## S₃Br₂ (P2/c)
r²SCAN+rVV10 results
E_form: 0.02 eV atom⁻¹

## NaCaI3 (Pnma)
r²SCAN+rVV10 results
electron effective mass m*: 0.80 mₑ

## ordered InSe₀.₅S₀.₅ (R3m)
HSE06 hybrid DFT results
calculated smallest direct gap: 1.27 eV

## Rb₂Li₂ZrTe₄ (C2/m)
r2SCAN meta-GGA results
electronic dielectric constant: 7.10
lowest optic-mode frequency ω_opt,min: 50 cm^-1
max. Gamma-point phonon frequency (incl. LO/TO splitting): 360 cm^-1
highest principal index of refraction: 3.03
largest principal value of Z*(Zr): 8.61 e

## Ba2BiVO6 (Cmc21)
HSE06 hybrid DFT results
calculated smallest direct gap: 4.03 eV

## Sc₂H₃Cl₂ (R3̄m)
r²SCAN+rVV10 results
flat-surface absorptance averaged over the solar spectrum: 71 %
LSPR quality factor −ε′/ε″ (λ = 633 nm): 0.00
R(633 nm): 22 %

## Sr₂Cd₂P₂Te (R3̄m)
HSE06 hybrid DFT results
calculated bandgap energy: 1.56 eV

## CaPdH₂ (P4/mmm)
r²SCAN+rVV10 results
ρ: 5.20 g/cm3
ΔE vs. competing phases: 15 meV/atom
cohesive energy of the solid: 3.45 eV atom⁻¹
density of states at the Fermi level: 0.25 per eV per atom

## LaTiSn₃ (P6₃/mmc)
r2SCAN meta-GGA results
minimum over directions of the r2SCAN phonon-limited resistivity ρ at 300 K: 40.97 μΩ-cm
ρ_max/ρ_min over crystal directions in r2SCAN: 1
r2SCAN electron-phonon resistivity at 77 K in the Ziman approximation: 7.11 μΩ-cm
r2SCAN relative temperature coefficient of the electron-phonon resistivity, d(ln ρ)/dT, at 300 K: 0.36 % per K
r2SCAN Drude scattering time τ at 300 K: 21.0 fs
intraband plasma energy at the r2SCAN level: 2.38 eV

## ordered Na₀.₅Li₀.₅Br (Pmn2₁)
r²SCAN, of the electrons alone, at long wavelengths results
index of refraction: 1.588
optical anisotropy Δn: 0.038

## Ti4AlSiC2 (P-6m2)
r2SCAN meta-GGA results
ρ: 4.21 g/cm3
cohesive energy of the solid: 6.10 eV atom⁻¹
density of states at the Fermi level: 0.373 per eV per atom

## TlAlTe₂ (I4/mcm)
HSE06 hybrid DFT results
calculated smallest direct gap: 1.01 eV

## CsCl-type NH₄Cl (P4̄3m)
r2SCAN meta-GGA results
ρ: 1.58 g/cm3
ΔE vs. competing phases: -77 meV/atom
cohesive energy of the solid: 3.24 eV atom⁻¹
experiment: NH4Cl (sal ammoniac, cubic, Pm-3m): density 1.5 g/cm³ (298 K); NH4Cl (solid, Pm-3m): cohesive energy 1779.4 kJ/mol (enthalpy of atomisation at 298 K)

## ScOsIr6 (Fm-3m), wavelength: 633, thickness: 10
GGA-PBEsol results
minimum plasma frequency over polarization directions: 6.60 eV
second-largest principal plasma energy ħω_p as a fraction of the largest: 1
R(633 nm): 67 %
LSPR quality factor −ε′/ε″ (λ = 633 nm): 0.32
color coordinate L*: 86
a* (CIE 1976 L*a*b*): -1

## LaNi2Si2 (I4/mmm)
r2SCAN meta-GGA results
minimum over directions of the r2SCAN phonon-limited resistivity ρ at 300 K: 19.12 μΩ-cm

## SiB₆ (R3̄m)
r2SCAN meta-GGA results
ρ: 2.38 g/cm3
ΔE vs. competing phases: 72 meV/atom
cohesive energy of the solid: 5.93 eV atom⁻¹
density of states at the Fermi level: 0.22 per eV per atom
experiment: SiB6 (phase not stated): density 2.43 g/cm³

## Y₃Au₃Sb₄ (I4̄3d)
r2SCAN meta-GGA results
E_form: -0.93 eV atom⁻¹

## Dion–Jacobson RbCa₂Nb₃O₁₀
r2SCAN meta-GGA results
electron effective mass m*: 0.46 mₑ

## ZrAsTe (P4/nmm)
r²SCAN+rVV10 results
V/N: 24.0 Å3/atom

## LuAlTeO₆ (P312)
derived from HSE06 and from the Bethe-Salpeter equation (on r²SCAN's bands) results
Eg,dir,min(HSE06) − Eb(S1 exciton): 4.60 eV

## GeSb₂Se₄ (R3̄m)
r²SCAN+rVV10 results
V/N: 26.0 Å3/atom

## Zr₅Pb₃Sb (P6₃/mcm)
PBEsol, quasi-harmonic to first order results
orientationally averaged linear TEC α at T = 300 K (GGA-PBEsol): 10.0 ppm/°C
linear thermal expansivity α averaged from 300 K to 1000 K using the PBEsol functional: 10.4 ppm/°C
thermodynamic Gruneisen parameter γth from PBEsol at T = 300 K: 1.79
PBEsol thermal pressure coefficient at 300 K: 3.22 MPa/K

## ordered Ba₀.₅Sr₀.₅TiO₃ (P6₃/mmc)
r2SCAN meta-GGA results
cohesive energy of the solid: 6.39 eV atom⁻¹

## LiThH4 (P4/mmm)
phonons alone in PBEsol, at 300 K results
electron λ_mfp(300 K): 5.8 nm

## PbZrS₃ (Pnma)
r²SCAN+rVV10 results
calculated bandgap energy: 1.46 eV

## In₃AsTe₃ (R3m), temperature: 300, bands: hse06, carriers: holes, doping: 19
r²SCAN's bands fitted to HSE06's (with spin-orbit coupling) results
energy gap Eg of the band structure used, at the HSE06+SOC level: 1.31 eV

## MgRhH₂ (P4/mmm)
r²SCAN+rVV10 results
E_form: -0.41 eV atom⁻¹

## SrRh2P2 (I4/mmm), no spin
r2SCAN meta-GGA results
ρ: 6.39 g/cm3
cohesive energy of the solid: 4.94 eV atom⁻¹
density of states at the Fermi level: 0.577 per eV per atom

## ordered Mg₀.₅Zn₀.₅O (R3̄m)
HSE06 hybrid DFT results
net magnetic moment μ: 0.00 μB/atom

## Na2ThTeO6 (R-3)
r2SCAN meta-GGA results
E_form: -2.31 eV atom⁻¹

## KReO₄ (C2/m)
r2SCAN meta-GGA results
remark: without LO-TO splitting
highest Γ-point phonon frequency: 1007 cm^-1

## NaLuSn (F4̄3m)
r2SCAN meta-GGA results
net magnetic moment μ: 0.00 μB/atom